| Compound | Symmetry | Method | Shear modulus [GPa] | Young's modulus [GPa] | Poisson ratio | Density [g/cm³] | Hydrostatic bulk modulus [GPa] | Universal anisotropy index |
|---|---|---|---|---|---|---|---|---|
| MgCoTeO6 | P-31c, no. 163 | r²SCAN+U | 75.7 | 192 | 0.27 | 5.37 | 129 | 0.44 |